Computed values

According to DFT-LDA, CoBr3 (space group P6_3/mcm) (remark: doubtful: it includes the strain energy of another functional's geometry) has a formation energy per atom of -0.7 eV atom⁻¹.
At the PBE+D3(BJ) level, W2MoS6 (space group Cm) shows a formation energy per atom of -1.0 eV atom⁻¹.
According to PET-MAD-S 1.6 (machine-learned potential), a two-dimensional (2D) nanosheet of In2GaSe2S has a formation energy per atom of -0.7 eV atom⁻¹.
At the DFT (PBEsol) level, ordered Na4Sn0.5Ge0.5O3 (space group P1) shows a formation energy per atom of -1.5 eV atom⁻¹.
At the r²SCAN+D4 level, skippenite (Bi2Se2Te) (space group R-3m) (remark: doubtful: it includes the strain energy of another functional's geometry) shows a formation energy per atom of -0.4 eV atom⁻¹. Experimentally, it has a formation enthalpy of -128 kJ/mol, or -0.265 eV/atom.
At the DFT (PBE) level, Ag2CuSn (space group P21/m) (remark: doubtful: it includes the strain energy of another functional's geometry) shows a formation energy per atom of 0.1 eV atom⁻¹.
At the PET-MAD-S 1.6+D3(BJ) (machine-learned potential) level, a two-dimensional (2D) nanosheet of beta-InSe (1 layer) shows a formation energy per atom of -0.6 eV atom⁻¹.
At the vdW-DF-C09 level, LuVS4 (space group I4_1/amd) shows a formation energy per atom of -1.4 eV atom⁻¹.
According to SevenNet-0 (machine-learned potential), Sn3N4 (space group P31c) has a formation energy per atom of 0.2 eV atom⁻¹.
According to DFT (PBEsol), 3R-CaSi2 (space group R-3m) has a formation energy per atom of -0.4 eV atom⁻¹. In the lab, CaSi2 (C12, R-3m) shows a formation enthalpy of -151 kJ/mol (298 K).
According to DFT-LDA, Ti2HfCN2 (space group Imm2) (remark: doubtful: it includes the strain energy of another functional's geometry) has a formation energy per atom of -1.8 eV atom⁻¹.
According to DFT (PBE), ordered GaSb0.75As0.25 (space group P-43m) has a formation energy per atom of -0.2 eV atom⁻¹.